Simulation summary

At the r2SCAN+SOC level, Zr_V in IrMoV₂ [Fm3̄m] (on 1 of 16 sublattice sites) shows a substitution energy of 0.30 eV.